| Crystal | Space group | Theory | Remark | net magnetic moment μ [μB/atom] |
|---|---|---|---|---|
| orthorhombic Pd3CaP | Aea2 | r²SCAN | - | 0.00 |
| trigonal HfLi2F6 | P-31m | r²SCAN | - | 0.00 |
| tetragonal Nb2Pr3N6 | I4/mmm | r²SCAN | 4f moments left out | 0.00 |
| orthorhombic BaLiGe2 | Pnma | r²SCAN+rVV10 | - | 0.00 |
| Cs4PdPb2H8 | P-3m1 | r²SCAN | - | 0.00 |
| orthorhombic CaNaSb | Pnma | r²SCAN+rVV10 | - | 0.00 |
| SrPtGe | Pnma | r²SCAN | - | 0.00 |
| hexagonal BeLaSi | P6_3/mmc | r²SCAN | - | 0.19 |
| orthorhombic SrLiSb | Pnma | optB86b-vdW | - | 0.00 |
| cubic Ir3Pa | Pm-3m | PBEsol | - | 0.00 |
| trigonal GaZnCaSiP | P3m1 | r²SCAN | - | 0.00 |
| α-As2Te3 | - | r²SCAN+D4 | - | 0.00 |
| YScMg2 | Fm-3m | r²SCAN | - | 0.00 |
| cubic BiKCs2 | F-43m | r²SCAN | - | 0.00 |
| ThPtGe | F-43m | r²SCAN | - | 0.00 |
| Ta2MoRe | Fm-3m | PBEsol | - | 0.00 |
| monoclinic Bi2AgS3Cl | P2_1/m | r²SCAN+rVV10 | - | 0.00 |
| orthorhombic BeHI | Pna2_1 | r²SCAN | - | 0.00 |
| LuPtZn | Pnma | r²SCAN+rVV10 | - | 0.00 |
| hexagonal Rh4ThSi6 | P-6m2 | r²SCAN | - | 0.00 |
| rhombohedral GeSbTe2Cl | R3m | r²SCAN+rVV10 | - | 0.00 |
| trigonal Sc2NBr2 | P-3m1 | r²SCAN+rVV10 | - | 0.00 |
| trigonal Mg2SrSiH2 | P-3m1 | r²SCAN | - | 0.00 |
| trigonal HfPb3SiS7 | P-3 | r²SCAN+rVV10 | - | 0.00 |